compound, symmetry, case, method, mean radial shift ⟨Δr⟩ of the defect's first neighbours (negative if inward) [angstrom], largest displacement magnitude among host-lattice atoms [angstrom]
BaCoSe2O8, R-3, "neutral O vacancy (4-fold site), 36-atom cell", r²SCAN, -0.251, 0.256